compound & space group & case & method & result \\
\hline
RuLaBa$_{2}$O$_{6}$ & R-3, no. 148 & under uniaxial strain of +1.6% in the [1-100] direction, other dimensions fixed & SevenNet-l3i5 (machine-learned potential) & energy relative to the unstrained cell 2.024 meV/atom; uniaxial stress, positive in tension 2.655 GPa \\
Ti3MoZn2 & Cmmm & - & r²SCAN & bulk modulus 135 GPa \\
Cd$_{4}$Se$_{3}$Te & Cm, no. 8 & +2.4% biaxial strain parallel to (100) & GGA-PBEsol & volume 30.5 Å³ per atom \\
Al$_{4}$CuRh$_{3}$ & Pmmm, no. 47 & - & vdW-DF-cx & density of states within about 0.2 eV of the Fermi level 0.386 states/eV per atom \\